Simulation summary

With r²SCAN+rVV10, we obtain for Sr₂Al₂Br (R3̄m) an interband ε2 (3 eV) of 9.3 and an interband ε2 (5 eV) of 3.6.
With r²SCAN, we obtain for Ru₅Ir (P6̄2m) an interband ε2 (0.5 eV) of 51, an interband ε2 (0.75 eV) of 43, an interband ε2 (1 eV) of 41, an interband ε2 (1.25 eV) of 33, an interband ε2 (1.5 eV) of 38 and an interband ε2 (2 eV) of 56.
With r²SCAN, we obtain for Sc₂Se (P6₃/mmc) an interband ε2 (0.5 eV) of 6.8, an interband ε2 (0.75 eV) of 9.3, an interband ε2 (1 eV) of 13, an interband ε2 (1.25 eV) of 19, an interband ε2 (1.5 eV) of 15 and an interband ε2 (2 eV) of 11.
With r²SCAN+rVV10, we obtain for TaMo₃Se₂S₆ (Pmm2) an interband ε2 (3 eV) of 14 and an interband ε2 (5 eV) of 12.
Calculations on YSc₂Rh₃ (P4/mmm) with r²SCAN yield an interband ε2 (3 eV) of 7.0 and an interband ε2 (5 eV) of 12.
With r²SCAN, we obtain for CoPt₅Zn₄ (P4/mmm) an interband ε2 (0.5 eV) of 62, an interband ε2 (0.75 eV) of 38, an interband ε2 (1 eV) of 27, an interband ε2 (1.25 eV) of 26, an interband ε2 (1.5 eV) of 21 and an interband ε2 (2 eV) of 16.
With r²SCAN, we obtain for Mg2Co12P7 (P-6) an interband ε2 (3 eV) of 14 and an interband ε2 (5 eV) of 7.4.
With r²SCAN, we obtain for CsCl-type HfRh an interband ε2 (0.5 eV) of 27, an interband ε2 (0.75 eV) of 19, an interband ε2 (1 eV) of 8.6, an interband ε2 (1.25 eV) of 10, an interband ε2 (1.5 eV) of 10 and an interband ε2 (2 eV) of 4.8.
With r²SCAN, we obtain for Na₃Au₂Sn₄ (C2/m) an interband ε2 (3 eV) of 17 and an interband ε2 (5 eV) of 4.3.
Calculations on SnSbTeSe₂ (P2₁/m) with r²SCAN+rVV10 yield an interband ε2 (3 eV) of 25 and an interband ε2 (5 eV) of 6.7.
With r²SCAN, we obtain for Y₆Ru₂In (Immm) an interband ε2 (0.5 eV) of 54, an interband ε2 (0.75 eV) of 35, an interband ε2 (1 eV) of 35, an interband ε2 (1.25 eV) of 32, an interband ε2 (1.5 eV) of 27 and an interband ε2 (2 eV) of 21.
With r²SCAN, we obtain for SrMg4 (I4/m) an interband ε2 (3 eV) of 4.4 and an interband ε2 (5 eV) of 1.2.
Calculations on Pt₅CuZn₆ (P2/m) with r²SCAN yield an interband ε2 (0.5 eV) of 65, an interband ε2 (0.75 eV) of 28, an interband ε2 (1 eV) of 21, an interband ε2 (1.25 eV) of 18, an interband ε2 (1.5 eV) of 16 and an interband ε2 (2 eV) of 13.
With r²SCAN, we obtain for CaLaIn₄ (F4̄3m) an interband ε2 (3 eV) of 15 and an interband ε2 (5 eV) of 4.4.
Calculations on NaYbP2S6 (P-1) with r²SCAN yield an interband ε2 (3 eV) of 0.03 and an interband ε2 (5 eV) of 7.1.
Calculations on CoMn₅S₈ (F4̄3m) with r²SCAN yield an interband ε2 (0.5 eV) of 30, an interband ε2 (0.75 eV) of 23, an interband ε2 (1 eV) of 13, an interband ε2 (1.25 eV) of 10, an interband ε2 (1.5 eV) of 4.7 and an interband ε2 (2 eV) of 8.5.
Calculations on LaPdAl2 (Cmcm) with r²SCAN yield an interband ε2 (0.5 eV) of 41, an interband ε2 (0.75 eV) of 30, an interband ε2 (1 eV) of 35, an interband ε2 (1.25 eV) of 31, an interband ε2 (1.5 eV) of 24 and an interband ε2 (2 eV) of 21.
Calculations on La₆RuZn₂ (Amm2) with r²SCAN yield an interband ε2 (3 eV) of 11 and an interband ε2 (5 eV) of 5.8.
Calculations on CuAg₈ (Immm) with r²SCAN yield an interband ε2 (3 eV) of 1.6 and an interband ε2 (5 eV) of 4.0.
Calculations on CuTi₄S₈ (R3̄m) with r²SCAN yield an interband ε2 (0.5 eV) of 2.6, an interband ε2 (0.75 eV) of 6.0, an interband ε2 (1 eV) of 11, an interband ε2 (1.25 eV) of 10, an interband ε2 (1.5 eV) of 7.7 and an interband ε2 (2 eV) of 11.
With r²SCAN+rVV10, we obtain for Sr5Cd2Sb5F (Cmcm) an interband ε2 (0.5 eV) of 0.61, an interband ε2 (0.75 eV) of 0.64, an interband ε2 (1 eV) of 0.83, an interband ε2 (1.25 eV) of 1.2, an interband ε2 (1.5 eV) of 1.6 and an interband ε2 (2 eV) of 4.3.
With r²SCAN, we obtain for HfTiMnRh (P4mm) an interband ε2 (0.5 eV) of 84, an interband ε2 (0.75 eV) of 56, an interband ε2 (1 eV) of 40, an interband ε2 (1.25 eV) of 31, an interband ε2 (1.5 eV) of 27 and an interband ε2 (2 eV) of 23.
With r²SCAN, we obtain for La2MgRuC (P4/mmm) an interband ε2 (3 eV) of 9.2 and an interband ε2 (5 eV) of 6.1.
Calculations on Ti₄GeC₂Sb (P6̄m2) with r²SCAN yield an interband ε2 (3 eV) of 12 and an interband ε2 (5 eV) of 12.